Calculated properties

1. aluminum gallium phosphide Al3GaP4 [P-43m]: HSE06+D3(BJ) (remark: doubtful: it includes the strain energy of another functional's geometry) energy of mixing ΔE_mix (reference states: AlP and GaP, both in space group F-43m) 2.153 meV per atom